DFT results

SiH2I2* scission to SiHI2* + H* on Si-terminated IrSi (011) (axis convention b < a < c) precovered by 19.1 Ir nm⁻², supercell area of 1.57 nm²; harmonic transition-state theory on rev-vdW-DF2 (remark: this method missed its lab check on clean surfaces' barriers; it may split as it lands; the saddle has no imaginary mode on a rigid slab; the surface itself rearranges); log10 of the forward rate constant in s⁻¹ at 200 °C: 10.5; log10 of the forward rate constant in s⁻¹ at 300 °C: 10.8; log10 of the forward rate constant in s⁻¹ at 400 °C: 11.1
reaction HI* → H* + I* on Ru(0001) precovered with 1.3 dmbd per nm², 1.59 nm² cell, dmbd: 2,3-dimethylbutadiene; harmonic transition-state theory on r2SCAN+rVV10//rev-vdW-DF2 (remark: the same calculation in rev-vdW-DF2 missed its lab check on clean surfaces' barriers); log10 of the forward rate constant in s⁻¹ at 200 °C: 11.3; log10 of the forward rate constant in s⁻¹ at 300 °C: 11.6; log10 of the forward rate constant in s⁻¹ at 400 °C: 11.8; log10 of the reverse rate constant in s⁻¹ at 300 °C, per site at unit coverages: -9.8
elementary step CH2CHCH* + * → CHCHCH* + H* on NiAl(100) with Al termination; harmonic transition-state theory on optB88-vdW//rev-vdW-DF2 (remark: the same calculation in rev-vdW-DF2 missed its lab check on barriers); log10 of the forward rate constant in s⁻¹ at 200 °C: 5.5; log10 of the forward rate constant in s⁻¹ at 300 °C: 6.9; log10 of the forward rate constant in s⁻¹ at 400 °C: 7.9; log10 of the reverse rate constant in s⁻¹ at 300 °C, per site at unit coverages: -0.4
the reaction H2O* → OH* + H* on Ir(111) precovered with 1.9 hfac per nm², 1.61 nm² cell, hfac: hexafluoroacetylacetonate; harmonic transition-state theory on RPBE//rev-vdW-DF2 (remark: the layer rearranges into a higher form than its reference, and a lower one may exist; the reactant is unbound in this method, so this means little); log10 of the forward rate constant in s⁻¹ at 200 °C: 3.7; log10 of the forward rate constant in s⁻¹ at 300 °C: 5.3; log10 of the forward rate constant in s⁻¹ at 400 °C: 6.5